Simulation summary

Compound & Case & Functional & Remark & Result \\
\hline
Si(100)-(2×1):H with one H on each dimer atom & etch step H2O2(g) → H2O (near the surface, with no covalent bond to it) + O (on the site's own Si and its neighbour Si), with the surface's Si-Si (the named bond) parted (the first reaction of H2O2 near the Si-Si dimer bond of (*Si)2(*SiH)Si(OH)), cell area 1.18 nm² & HSE06-D3(BJ)//r2SCAN+rVV10 & not checked against measurements & reactant adsorption energy before reaction (negative means binding) -0.37 eV; reaction energy referenced to the separated reactants -5.61 eV \\
hydroxylated α-quartz SiO2(0001) (9.7 geminal silanols/nm²) & etch step (*O)SiF3 + Cl2(g) → *OCl + SiClF3(g) (Cl2 breaking the last Si-O back bond; once the site has reacted with 1 HF), in-plane cell area of 1.44 nm² & RPBE//r2SCAN+rVV10 & not checked against measurements & E_ads of the reactant (negative if bound) 0.10 eV; ΣE(isolated products) − ΣE(isolated reactants) 0.97 eV; relative energy of the adsorbed product state (separated reactants = 0) 1.14 eV; desorption energy E_des of the volatile product -0.17 eV \\